Computed values

We ran PET-OMAD-S (machine-learned potential) on ordered Sc₀.₅In₀.₅N (space group I4̄2d) and found that its shear modulus (Hill average) is 42.69 GPa, its Young's modulus (Hill average) is 115.9 GPa, its elastic constant C11 is 171.2 GPa, its elastic constant C12 is 116.1 GPa, its elastic constant C13 is 119.8 GPa and its elastic constant C33 is 170.2 GPa.